First-principles data

orthorhombic KCN (001) (space group Pmmn, orthorhombic) (5.3 Å thick film) was studied in HSE06, where its theoretical E<sub>g</sub> equals 6.6 eV. xenotime-type HoAsO<sub>4</sub> was studied in r2SCAN-L, where its magnetic moment equals 0.7 μ_B/atom. Within r2SCAN+SOC, Nb on the Hf site (NbHf) in Hf<sub>4</sub>AlP (space group I422, tetragonal) (1/16 substitution) (remark: doubtful: it includes the strain energy of another functional's geometry) is found to have an energy of substitution of 0.2 eV. rock-salt NpAs (001) (14.3 Å thick film) was studied in r2SCAN (remark: doubtful: the cell isn't fully relaxed), where its work function Φ equals 3.6 eV. Within PBEsol+U, RaMnTeO6 (space group P312) is found to have a largest local spin magnetic moment μ<sub>spin</sub> of 3.058 μB. Ti substituting for V (site 1 of 2) in V4MoRh5 (space group P4/mmm) (12.5% Ti) was studied in PBEsol, where its density of states within about 0.4 eV of the Fermi energy equals 1.032 states/eV per atom. Within r2SCAN, a neutral Tl monovacancy (VTl) (12-fold site) in Tl<sub>5</sub>Te<sub>2</sub>Br (space group I4/mcm, tetragonal) (32-atom simulation cell) is found to have an average outward breathing displacement of the defect's nearest neighbours of -0.033 angstrom and a largest host-atom relaxation distance of 0.162 angstrom. Within N12, neutral interstitial Cs (Cs<sub>i</sub>) in Cs<sub>2</sub>KMoF<sub>6</sub> (space group Fm-3m, cubic) (vs. pure elements, 30 atoms/cell) (remark: doubtful: it includes the strain energy of another functional's geometry) is found to have a defect formation enthalpy ΔH<sub>f</sub> of 4.4 eV. Zr<sub>3</sub>NbGa<sub>2</sub>C<sub>2</sub> (space group P3m1, trigonal) was studied in PBEsol, where its density of states within about 0.2 eV of the Fermi energy equals 0.360 states/eV per atom, its G<sub>Hill</sub> equals 95.77 GPa, its VRH Young's modulus equals 236.3 GPa, its elastic tensor component C<sub>11</sub> equals 275.1 GPa, its elastic tensor component C<sub>12</sub> equals 77.47 GPa and its elastic tensor component C<sub>13</sub> equals 96.19 GPa. Within PBEsol+DMFT, Na substituting for Ca in BaCaMn2O5 (space group P4/mmm) (1 in 4) (remark: not the ground state) is found to have a largest long-lived d-shell local moment in the paramagnetic state of 3.719 μB and a largest instantaneous d-shell moment m<sub>inst</sub> of 3.837 μB. Zr<sub>3</sub>PtCu<sub>2</sub>Al<sub>3</sub> (10-10) (space group P-62m, hexagonal) (5.7 Å thick film) was studied in PBEsol, where its surface energy γ equals 2.3 J/m². Within MACE-MPA-0 (machine-learned potential), Fe substituting for Ru in BaNiRuGe2 (space group I-4m2) (1 in 5) is found to have an energy of substitution of 0.7 eV. Within HISS+SOC, TiRh<sub>2</sub> (100) (space group Cmmm, orthorhombic) (7.6 Å thick film) is found to have a density of states within about 0.2 eV of the Fermi energy of 0.407 states/eV per atom. PdRhSe<sub>3</sub> (space group R-3, rhombohedral) was studied in N12, where its theoretical E<sub>g</sub> equals 0.0 eV. chalcopyrite ZnGeSb2 (space group I-42d) was studied in PBEsol, where its G<sub>Hill</sub> equals 27.69 GPa, its VRH Young's modulus equals 70.59 GPa, its elastic tensor component C<sub>11</sub> equals 77.87 GPa, its elastic tensor component C<sub>12</sub> equals 39.51 GPa, its elastic tensor component C<sub>13</sub> equals 39.35 GPa and its elastic tensor component C<sub>33</sub> equals 77.48 GPa. Within r2SCAN, Ni on the Ge site (NiGe) in thortveitite-type Sc<sub>2</sub>Ge<sub>2</sub>O<sub>7</sub> (1/8 substitution) is found to have an energy of substitution of 4.9 eV. Y<sub>4</sub>CuIn (110) (space group P2<sub>1</sub>/m, monoclinic) (8.3 Å thick film) was studied in r2SCAN, where its density of states within about 0.2 eV of the Fermi energy equals 0.905 states/eV per atom. Within vdW-DF2, ordered Ta<sub>0.8</sub>Nb<sub>0.2</sub>Mo (space group P4/mmm, tetragonal) is found to have a density of states within about 0.2 eV of the Fermi energy of 0.676 states/eV per atom. Within rMS-RPBEl, a neutral Pd-on-S antisite defect (PdS) in PdBiS (space group P2<sub>1</sub>3, cubic) (24-atom simulation cell) is found to have a density of states within about 0.4 eV of the Fermi energy of 0.402 states/eV per atom. Pt<sub>3</sub>Ag<sub>2</sub> (110) (space group I4/mmm, tetragonal) (7.8 Å thick film) was studied in TASK, where its work function Φ equals 4.6 eV. Within r2SCAN+SOC, ordered W<sub>0.1</sub>Mo<sub>0.9</sub> (space group P4/mmm, tetragonal) (remark: doubtful: it includes the strain energy of another functional's geometry) is found to have a formation energy from the elements of 0.0 eV atom⁻¹. BaH<sub>2</sub>TeO<sub>2</sub>F<sub>4</sub> (100) (space group Pmn2<sub>1</sub>, orthorhombic) (16.4 Å thick film) was studied in PBEsol, where its electron affinity χ equals 2.3 eV. In<sub>2</sub>AlNP<sub>2</sub> (010) (space group Imm2, orthorhombic) (3.9 Å thick film) was studied in r2SCAN, where its theoretical E<sub>g</sub> equals 0.9 eV. Within vdW-DF-cx, Sb on the Sn site (SbSn) in ordered Sr<sub>0.5</sub>Ca<sub>0.5</sub>Ni<sub>2</sub>Sn (space group P-6m2, hexagonal) (1/8 substitution) (remark: doubtful: it includes the strain energy of another functional's geometry) is found to have an energy of substitution of -0.3 eV.